Within SevenNet-0 (machine-learned potential), LiTaN2 [R-3m] (remark: without LO-TO splitting) is found to have a highest Γ-point phonon frequency of 594 cm-1.
ordered LiScS0.5Te1.5 [C2, monoclinic] was studied in HSE06 hybrid DFT, where its theoretical direct gap Eg,dir equals 2.815 eV.
Within GGA-PBEsol, Cd1 Cl6 Cs2 Sr1 [Fm-3m, cubic] (-0.8% biaxial strain in the (110) plane) is found to have a softest optical mode frequency at q = 0 (negative if unstable) of -38.69 cm-1, a mean clamped-ion dielectric constant of 2.987 and a mean long-wavelength refractive index of 1.728.
Pb4SnS4Se [R-3m] (+2% biaxial strain in the (0001) plane, other dimensions held) was studied in HSE06 hybrid DFT, where its theoretical bandgap energy equals 0.6 eV.